DFT results

Al2GaInN4 (#8) / HSE06 hybrid DFT / calculated VBM–CBM gap 2.7 eV
Co2RhTi (#123) / r2SCAN meta-GGA / cell length a 3.635 Å / c 3.665 Å
TiNi2Cu (Pmmn), (100) surface, 6.3 Å film / r2SCAN meta-GGA / workfunction 4.6 eV
Au2Zr (#139), (100) surface, slab thickness = 5.3 Å / BEEF-vdW / calculated VBM–CBM gap 0.0 eV
LISe (#141), point defect Cl_Se, 1 of 16 replaced / WC / calculated highest occupied to lowest unoccupied eigenvalue gap 0.000 eV
InNi5Te (#123), point defect H_i⁰, 28-site supercell, all Δμ = 0 relative to the elemental phases / DFT-LDA (remark: doubtful: it includes the strain energy of another functional's geometry) / E_form -0.4 eV
AZTS (#121), point defect Ru_Ag, 1 of 10 replaced / HSE06 hybrid DFT (remark: doubtful) / calculated width of the largest electronic gap close to EF 0.492 eV / calculated highest occupied to lowest unoccupied eigenvalue gap 0.492 eV
AsClSr2 (#166) / DFT-LDA / heat of formation -1.9 eV per atom
Sb2Se2Te (R3m), Cl substituting for Se (6-fold site), 1 in 14 / DFT-LDA (remark: doubtful: it includes the strain energy of another functional's geometry) / substitutional energy -0.3 eV
CuGa2Ir2NiTi2 (#115), point defect Ir_Cu⁰, cell size N_atoms = 32 / GAM / near-Fermi-level density of states (DOS, window half-width ≈ 0.4 eV) 0.646 states/eV per atom
SrPd2Al (Pmmn) / mBEEF / near-Fermi-level density of states (DOS, window half-width ≈ 0.2 eV) 0.322 states/eV per atom
NiSc (#221), (110) surface, slab thickness = 8.8 Å / HSE06 hybrid DFT / calculated VBM–CBM gap 0.0 eV